Calculated properties

| Compound | Symmetry | Theory | Result |
|---|---|---|---|
| Mg4PtAu | P4/mmm | r2SCAN | resistivity times mean free path along worst axis 13.3 ×10⁻¹⁶ Ω m² |
| orthorhombic Fe₂CoPt₃ | Cmmm, no. 65 | r2SCAN | resistivity times mean free path along worst axis 12.2 ×10⁻¹⁶ Ω m²; spin polarisation of current 60 % |
| rhombohedral Zr₂Mo₃Cr | R3̄m, no. 166 | r2SCAN | resistivity times mean free path along worst axis 41.5 ×10⁻¹⁶ Ω m² |
| Ca3Ir7B2 | R-3m | r2SCAN | resistivity times mean free path along worst axis 25.7 ×10⁻¹⁶ Ω m² |
| orthorhombic Ca₂Sb₃ | Pnna, no. 52 | r²SCAN+rVV10 | resistivity times mean free path along worst axis 169 ×10⁻¹⁶ Ω m² |
| monoclinic Zr₄Mo₂In₃C₃ | C2/c, no. 15 | r2SCAN | resistivity times mean free path along worst axis 54.6 ×10⁻¹⁶ Ω m² |
| monoclinic Sc₄Nb₂Al₃C₃ | C2/c, no. 15 | r2SCAN | resistivity times mean free path along worst axis 64.0 ×10⁻¹⁶ Ω m² |
| Mn5PdPt4 | Pmmm | r2SCAN | resistivity times mean free path along worst axis 70.8 ×10⁻¹⁶ Ω m² |
| tetragonal TiPd₆Ag | P4/mmm, no. 123 | r2SCAN | resistivity times mean free path along worst axis 11.9 ×10⁻¹⁶ Ω m² |
| monoclinic La₂NiRh | P2₁/m, no. 11 | r2SCAN | resistivity times mean free path along worst axis 22.8 ×10⁻¹⁶ Ω m² |
| monoclinic La₄SbAs₂P | P2/m, no. 10 | r²SCAN+rVV10 | resistivity times mean free path along worst axis 625 ×10⁻¹⁶ Ω m² |
| monoclinic V₂W₆Al | C2/m, no. 12 | r2SCAN | resistivity times mean free path along worst axis 19.8 ×10⁻¹⁶ Ω m² |
| orthorhombic TaGe | Immm, no. 71 | r2SCAN | resistivity times mean free path along worst axis 41.4 ×10⁻¹⁶ Ω m² |
| tetragonal Y₅IrCu₄ | P4/mmm, no. 123 | r2SCAN | resistivity times mean free path along worst axis 20.4 ×10⁻¹⁶ Ω m² |
| tetragonal zirconium diphosphide | I4/mcm, no. 140 | r2SCAN | resistivity times mean free path along worst axis 39.2 ×10⁻¹⁶ Ω m² |
| orthorhombic LaMg₄Zn₂ | Cmmm, no. 65 | r2SCAN | resistivity times mean free path along worst axis 18.5 ×10⁻¹⁶ Ω m² |